Calculated properties

r2SCAN ΔSCF gives Sb on Ga's site in zinc-blende GaSb (space group F-43m) (charge 0, atom: Sb with 4 Sb at 2.90 to 2.93 Å, part of the defect) (remark: such values missed their lab check, which had only other elements; one k-point can split like atoms by about 0.3 eV; less sure, as charge may have moved towards the hole) a Sb 3d core-level shift relative to the perfect crystal of 0.31 eV and a core-hole screening component of the antimony 3d XPS chemical shift vs. the defect-free crystal of -0.17 eV.